DFT results

According to ωB97M-V//ωB97X-D3(BJ), the gas-phase dissociative electron attachment e⁻ + Fe(acac) → Fe + acac⁻ (acac: acetylacetonato) (remark: not checked against measurements; a ground state's spin is unsure) has a thermochemical threshold energy at 0 K of 0.51 eV.
According to r²SCAN-D4//ωB97X-D3(BJ), the gas-phase ion-pair formation e⁻ + AsH → As⁺ + H⁻ + e⁻ (remark: not checked against measurements; an atom's spin-orbit lowering may be too small) has a thermochemical threshold energy at 0 K of 12.12 eV.
According to PBE0-D3(BJ)//ωB97X-D3(BJ), the gas-phase dissociative ionization e⁻ + ZnMe2(PMe3) → ZnMe(PMe3) + CH3⁺ + 2 e⁻ (remark: not checked against measurements) has a thermochemical threshold energy at 0 K of 13.01 eV.
At the B2GP-PLYP-D3(BJ)//ωB97X-D3(BJ) level, the gas-phase dissociative ionization e⁻ + CoCp(CO)(NH3) → Co(CO)(NH3) + Cp⁺ + 2 e⁻ (remark: not checked against measurements; the double hybrid and the other functionals disagree; a ground state's spin is unsure; spin-contaminated) shows a thermochemical threshold energy at 0 K of 10.14 eV.
At the ωB97M-V//ωB97X-D3(BJ) level, the gas-phase dissociative electron attachment e⁻ + W(OMe)4 → W(OMe)3⁻ + OCH3 (remark: not checked against measurements) shows a thermochemical threshold energy at 0 K of 3.83 eV.
At the CCSD(T)//ωB97X-D3(BJ) level, the gas-phase dissociative ionization e⁻ + PtMe → Pt⁺ + CH3 + 2 e⁻ (remark: not checked against measurements) shows a thermochemical threshold energy at 0 K of 11.83 eV.
According to CCSD(T)//ωB97X-D3(BJ), the gas-phase DI channel e⁻ + InHBr₂ → 2e⁻ + InHBr⁺ + Br (remark: not checked against measurements) has a thermochemical threshold energy at 0 K of 10.65 eV.
At the PBE0-D3(BJ)//ωB97X-D3(BJ) level, the gas-phase dissociative electron attachment e⁻ + V(NH2) → V⁻ + NH2 (remark: not checked against measurements) shows a thermochemical threshold energy at 0 K of 2.99 eV.
At the ωB97M-V//ωB97X-D3(BJ) level, the gas-phase dissociative electron attachment e⁻ + GeH2(thf) → GeH(thf) + H⁻ (thf: tetrahydrofuran) (remark: not checked against measurements) shows a thermochemical threshold energy at 0 K of 2.25 eV.
At the r²SCAN-D4//ωB97X-D3(BJ) level, the gas-phase ion-pair formation e⁻ + Co(NMe2)2 → Co(NMe2)⁺ + NMe2⁻ + e⁻ (remark: not checked against measurements) shows a thermochemical threshold energy at 0 K of 9.15 eV.
According to r²SCAN-D4//ωB97X-D3(BJ), the dissociative ionization channel e⁻ + Al(O₂CH) → O₂CH⁺ + Al + 2e⁻ (gas phase, rearranged cation) (remark: not checked against measurements) has a thermochemical threshold energy at 0 K of 12.84 eV.
According to PBE0-D3(BJ)//ωB97X-D3(BJ), the gas-phase dissociative ionization e⁻ + SiMe2(OH) → SiMe(OH)⁺ + CH3 + 2 e⁻ (remark: not checked against measurements) has a thermochemical threshold energy at 0 K of 10.37 eV.
According to B2GP-PLYP-D3(BJ)//ωB97X-D3(BJ), the gas-phase dissociative ionization e⁻ + Rh(EtCp)(CO) → Rh(EtCp)⁺ + CO + 2 e⁻ (remark: not checked against measurements; a ground state's spin is unsure) has a thermochemical threshold energy at 0 K of 8.55 eV.
At the ωB97M-V//ωB97X-D3(BJ) level, the reaction WCl₂(OH)(g) + e⁻ → WCl(OH)(g) + Cl⁻(g) (remark: not checked against measurements; a ground state's spin is unsure) shows a thermochemical threshold energy at 0 K of 0.53 eV.
At the r²SCAN-D4//ωB97X-D3(BJ) level, the gas-phase dissociative ionization e⁻ + InMe(NH2)2 → InMe(NH2)⁺ + NH2 + 2 e⁻ (remark: not checked against measurements) shows a thermochemical threshold energy at 0 K of 9.20 eV.
At the CCSD(T)//ωB97X-D3(BJ) level, the gas-phase dissociative electron attachment e⁻ + Sn(acac) → Sn⁻ + acac (acac: acetylacetonato) (remark: not checked against measurements) shows a thermochemical threshold energy at 0 K of 2.31 eV.
At the B2GP-PLYP-D3(BJ)//ωB97X-D3(BJ) level, the gas-phase electron-impact dissociative ionization e + CuCl(PF₃) → CuCl⁺ + PF₃ + 2e (remark: not checked against measurements) shows a thermochemical threshold energy at 0 K of 11.85 eV.
At the B2GP-PLYP-D3(BJ)//ωB97X-D3(BJ) level, the gas-phase ion-pair process e⁻ + S(OH)₂ → S(OH)⁺ + OH⁻ + e⁻ (remark: not checked against measurements) shows a thermochemical threshold energy at 0 K of 10.65 eV.
At the r²SCAN-D4//ωB97X-D3(BJ) level, the gas-phase dissociative ionization e⁻ + AlF2(NH2) → AlF2⁺ + NH2 + 2 e⁻ (remark: not checked against measurements) shows a thermochemical threshold energy at 0 K of 13.15 eV.
At the CCSD(T)//ωB97X-D3(BJ) level, the gas-phase dissociative electron attachment e⁻ + ZrMeCl → ZrMe + Cl⁻ (remark: not checked against measurements; a ground state's spin is unsure; spin-contaminated) shows a thermochemical threshold energy at 0 K of 1.56 eV.
According to B2GP-PLYP-D3(BJ)//ωB97X-D3(BJ), the gas-phase ion-pair dissociation e⁻ + PtI₄ → PtI₃⁺ (rearranged) + I⁻ + e⁻ (remark: not checked against measurements; a ground state's spin is unsure) has a thermochemical threshold energy at 0 K of 7.18 eV.
At the PBE0-D3(BJ)//ωB97X-D3(BJ) level, electron-impact cracking of CF₃CH=CHCF₃ gas to H⁺ + CF₃CHCCF₃ + 2e⁻ (parent molecule: (E)-1,1,1,4,4,4-hexafluoro-2-butene) shows a thermochemical threshold energy at 0 K of 18.38 eV.
According to ωB97M-V//ωB97X-D3(BJ), the gas-phase dissociative electron attachment e⁻ + Nb(NtBu)(OH)3 → Nb(NtBu)(OH)2 + OH⁻ (remark: not checked against measurements) has a thermochemical threshold energy at 0 K of 3.30 eV.
According to PBE0-D3(BJ)//ωB97X-D3(BJ), the gas-phase dissociative ionization e⁻ + TeOF → TeO + F⁺ + 2 e⁻ (remark: not checked against measurements) has a thermochemical threshold energy at 0 K of 21.03 eV.
According to CCSD(T)//ωB97X-D3(BJ), the gas-phase ion-pair formation e⁻ + GaH(NMe2) → Ga(NMe2)⁺ + H⁻ + e⁻ (remark: not checked against measurements) has a thermochemical threshold energy at 0 K of 8.11 eV.
According to PBE0-D3(BJ)//ωB97X-D3(BJ), electron-impact ion-pair formation from gas-phase CoF₂(NH₂) producing CoF₂⁻ and NH₂⁺ (remark: not checked against measurements) has a thermochemical threshold energy at 0 K of 10.92 eV.
According to ωB97M-V//ωB97X-D3(BJ), electron ionization of gaseous RuBr₂(CO) with neutral loss of RuBr₂ to leave CO⁺ and 2 free electrons (remark: not checked against measurements) has a thermochemical threshold energy at 0 K of 15.43 eV.
At the B2GP-PLYP-D3(BJ)//ωB97X-D3(BJ) level, the gas-phase ion-pair formation e⁻ + i-C3F7OCH3 → CH3OC(CF3)2⁺ + F⁻ + e⁻ (parent molecule: heptafluoroisopropyl methyl ether) (remark: not checked against measurements) shows a thermochemical threshold energy at 0 K of 9.39 eV.
According to B2GP-PLYP-D3(BJ)//ωB97X-D3(BJ), the gas-phase dissociative electron attachment e⁻ + ZnEt(OH) → ZnEt + OH⁻ (remark: not checked against measurements) has a thermochemical threshold energy at 0 K of 2.56 eV.
According to ωB97M-V//ωB97X-D3(BJ), the electron-induced loss of a singly charged chlorine cation from gas-phase SiCl₂ leaving neutral SiCl and 2 free electrons (remark: not checked against measurements) has a thermochemical threshold energy at 0 K of 17.53 eV.
At the B2GP-PLYP-D3(BJ)//ωB97X-D3(BJ) level, the gas-phase dissociative ionization e⁻ + Hf(CH2Ph)Cl3 → HfCl3⁺ + CH2Ph + 2 e⁻ (remark: not checked against measurements; spin-contaminated) shows a thermochemical threshold energy at 0 K of 11.03 eV.
At the r²SCAN-D4//ωB97X-D3(BJ) level, electron-impact ion-pair formation from gas-phase CrO₂Cl(NH₂) producing CrO₂Cl⁻ and NH₂⁺ (remark: not checked against measurements; the double hybrid and the other functionals disagree) shows a thermochemical threshold energy at 0 K of 11.12 eV.